Simulation summary

* amorphous InGaZnO4 of low density (5.53 g/cm³), Ga atom (neighbours O at 1.83, 1.83 and 1.86 Å; H at 1.63 Å; nearest metal Zn at 3.09 Å; 1.63 Å from the defect) at an O vacancy holding two H (charge 0; as two H on metals; the missing O was bonded to 1 Ga and 2 Zn; nearest metals Zn at 1.7 Å, Ga at 2.2 Å, Zn at 2.6 Å, Zn at 3.3 Å and Ga at 3.7 Å): r2SCAN (remark: such values missed their lab check; a learned potential made the glass; includes a lasting rearrangement of the glass) ⁷¹Ga quadrupole coupling constant (C_Q) 7.2 MHz, quadrupolar asymmetry 0.82